Simulation summary

HSE06+D3(BJ) predicts that orthorhombic InGaO3 in No. 36 (uniaxial strain ∥ [100]: -0.75%) has a theoretical VBM–CBM gap of 3.45 eV. Experiment gives unstrained InGaO3 (β-Ga2O3 type, C2/m) a band gap of 3.3 eV (approximate).
r2SCAN predicts that monoclinic PNO in No. 9 ((001) in-plane biaxial strain of +2%) has a theoretical min. direct gap of 6.191 eV.